Calculated properties

crystal & system & method & remark & Fermi level, counted upwards from the conduction band minimum, at which the ion takes two electrons and parts into a neutral O vacancy and a distant ion (charge +1) [eV] \\
\hline
single F-for-O substitution in an amorphous oxide with cation composition In:Ga:Zn = 1:3:2 & at an O site originally bonded to Ga at 1.87 Å, Ga at 1.87 Å, Ga at 1.88 Å & DD-PBE0 & a learned potential made the glass; not checked against measurements; one site in one model & -0.03 \\
F on O's site in amorphous In-Ga-Zn oxide (In:Ga:Zn = 1:4:1) & at an O site originally bonded to Ga at 1.87 Å, Ga at 2.10 Å, In at 2.18 Å & HSE06 (relaxed in HSE06) & a learned potential made the glass; not checked against measurements; one site in one model & 0.93 \\
Cl on O's site in amorphous In-Ga-Zn oxide (In:Ga:Zn = 4:2:3) & at an O site originally bonded to Zn at 2.08 Å, In at 2.11 Å, In at 2.18 Å, In at 2.21 Å & r2SCAN & a learned potential made the glass; not checked against measurements; one site in one model & 0.71 \\
single F-for-O substitution in an amorphous oxide with cation composition In:Ga:Zn = 2:3:1 & at an O site originally bonded to Ga at 1.84 Å, Ga at 1.87 Å, In at 2.07 Å & r2SCAN & a learned potential made the glass; not checked against measurements; one site in one model & 0.30 \\
F on O's site in amorphous Ga-Zn oxide (Ga:Zn = 1:1) & at an O site originally bonded to Ga at 1.85 Å, Ga at 1.89 Å, Zn at 1.97 Å & DD-PBE0 & a learned potential made the glass; not checked against measurements; one site in one model; a lower form exists & -0.30 \\
fluorine incorporated in place of oxygen in a low-density amorphous InGaZnO$_4$ network (mass density 4.75 g/cm³) & at an O site originally bonded to Zn at 1.95 Å, Zn at 2.00 Å, Zn at 2.05 Å, In at 2.06 Å & DD-PBE0 & a learned potential made the glass; not checked against measurements; one site in one model & -0.01 \\
Cl on O's site in amorphous Ga-Zn oxide (Ga:Zn = 5:1) & at an O site originally bonded to Ga at 1.83 Å, Ga at 1.84 Å, Ga at 1.92 Å & HSE06 (relaxed in HSE06) & a learned potential made the glass; not checked against measurements; one site in one model & -0.67 \\
single F-for-O substitution in an amorphous oxide with cation composition In:Ga:Zn = 1:3:6 & at an O site originally bonded to Ga at 1.79 Å, Zn at 1.90 Å, Zn at 2.00 Å & HISS & a learned potential made the glass; not checked against measurements; one site in one model; may include the glass's own relaxation; a lower form of another sort isn't counted & -0.22 \\
F on O's site in amorphous In-Ga-Zn oxide (In:Ga:Zn = 2:1:3) & at an O site originally bonded to Ga at 1.86 Å, Zn at 1.99 Å, Zn at 2.07 Å, In at 2.24 Å & r2SCAN & a learned potential made the glass; not checked against measurements; one site in one model & 0.22 \\
Cl_O in amorphous Ga-Zn oxide (Ga:Zn = 2:1) & at an O site originally bonded to Ga at 1.84 Å, Ga at 1.88 Å, Zn at 1.96 Å & HSE06 & a learned potential made the glass; not checked against measurements; one site in one model & 0.06 \\
Cl on O's site in amorphous Ga2O3 & at an O site originally bonded to Ga at 1.83 Å, Ga at 1.91 Å, Ga at 1.92 Å & DD-PBE0 & a learned potential made the glass; not checked against measurements; one site in one model; may include the glass's own relaxation & -0.79 \\
Cl on O's site in amorphous In-Ga-Zn oxide (In:Ga:Zn = 2:1:2) & mean over sites & HISS & a learned potential made the glass; not checked against measurements; some of the neutral vacancies are shallow in r2SCAN, and may ionise in a larger cell & 0.27 \\
single Cl-for-O substitution in an amorphous oxide with cation composition In:Ga:Zn = 1:1:2 & at an O site originally bonded to Zn at 1.94 Å, Zn at 2.00 Å, In at 2.12 Å, Ga at 2.14 Å & DD-PBE0 & a learned potential made the glass; not checked against measurements; one site in one model; includes a lasting rearrangement of the glass & -0.08 \\
single F-for-O substitution in an amorphous oxide with cation composition In:Ga:Zn = 3:2:1 & at an O site originally bonded to Ga at 2.00 Å, In at 2.15 Å, In at 2.17 Å, In at 2.23 Å & HSE06 (relaxed in HSE06) & a learned potential made the glass; not checked against measurements; one site in one model & 0.88 \\
F on O's site in amorphous In-Ga-Zn oxide (In:Ga:Zn = 1:2:1) & at an O site originally bonded to Ga at 1.88 Å, Ga at 1.93 Å, Ga at 1.98 Å & r2SCAN & a learned potential made the glass; not checked against measurements; one site in one model & 1.03 \\